Task: estimate the HISS result for the (010) surface plane of Tl2HfSe3 [P21/m, No. 11] (4.0 Å film).
Answer: calculated E_g 3.07 eV

Q: What does HSE06 give for the (100) surface plane of La2Pd2Cu [Immm, No. 71] (4.5 Å film)?
A: The vacuum work function is 2.85 eV.

Task: estimate the MS0 result for LaGaSe2 [Pmc21].
Answer: hole effective mass m_h* harmonically averaged over directions 0.372 m0

Q: What does SevenNet-l3i5 (machine-learned potential) give for the (010) surface plane of IrSi [P21/c, No. 14] (6.8 Å film)?
A: The surface energy σ is 1.37 J/m^2.

Q: What does PET-OMat-S (machine-learned potential) give for the neutral Ti self-interstitial in TiNi3Si4 [Pm, No. 6] (32-atom cell, from the pure elements) (remark: doubtful: a label or description may not fit the structure that was computed)?
A: The formation energy E_f is -0.61 eV.

Task: estimate the PBEsol result for the (001) surface of EuCoO3 [Pnma] (10.5 Å film).
Answer: average nearest-neighbor distance 1.953 angstrom, slab thickness d between the centres of the outermost atoms 9.818 angstrom and min. internuclear distance 1.806 angstrom

Task: estimate the PBEsol result for the (110) surface plane of Ru4AuAl5 [P4/mmm, No. 123] (6.4 Å film).
Answer: mean density of states in a window of roughly ±0.2 eV centred on E_F 0.803 states/eV per atom

Q: What does PBEsol give for the (110) surface plane of BaYAg2 [P4/mmm, No. 123] (10.6 Å film)?
A: The mean density of states in a window of roughly ±0.2 eV centred on E_F is 0.954 states/eV per atom.